DFT results

We ran r2SCAN+rVV10, from the Fermi surface on cubic Ba$_2$SnSbO$_6$ [Fm$\bar{3}$m, no. 225] and found that its direction-averaged plasma frequency is 3.66 eV.
We ran r2SCAN, from the Fermi surface on InNbS2 [P-6m2] and found that its direction-averaged plasma frequency is 3.13 eV.